compound	symmetry	method	result
intermetallic Ru₂HfIn	P4/mmm	DFT (r2SCAN)	imaginary part of the interband dielectric function at 3 eV 17; imaginary part of the interband dielectric function at 5 eV 11
Pd2GaBi	Pmmn	DFT (r2SCAN)	imaginary part of the interband dielectric function at 3 eV 11; imaginary part of the interband dielectric function at 5 eV 6.9
Ni₂TaTeSe	Pnma	r²SCAN+rVV10	imaginary part of the interband dielectric function at 3 eV 13; imaginary part of the interband dielectric function at 5 eV 7.3
Pd2GeSi	Pmn21	DFT (r2SCAN)	imaginary part of the interband dielectric function at 3 eV 14; imaginary part of the interband dielectric function at 5 eV 9.1
ScNiP	P21/m	DFT (r2SCAN)	imaginary part of the interband dielectric function at 0.5 eV 32; imaginary part of the interband dielectric function at 0.75 eV 16; imaginary part of the interband dielectric function at 1 eV 17; imaginary part of the interband dielectric function at 1.25 eV 18; imaginary part of the interband dielectric function at 1.5 eV 21; imaginary part of the interband dielectric function at 2 eV 20
VW₄Si₁₀ (vanadium tungsten silicide)	I4/mmm	DFT (r2SCAN)	imaginary part of the interband dielectric function at 0.5 eV 18; imaginary part of the interband dielectric function at 0.75 eV 9.3; imaginary part of the interband dielectric function at 1 eV 7.6; imaginary part of the interband dielectric function at 1.25 eV 7.7; imaginary part of the interband dielectric function at 1.5 eV 7.9; imaginary part of the interband dielectric function at 2 eV 9.6
Y₂Ni₁₂P₇ (yttrium nickel phosphide)	P3̄	DFT (r2SCAN)	imaginary part of the interband dielectric function at 3 eV 11; imaginary part of the interband dielectric function at 5 eV 6.7
LaPd6Al4	P-6m2	DFT (r2SCAN)	imaginary part of the interband dielectric function at 3 eV 11; imaginary part of the interband dielectric function at 5 eV 7.0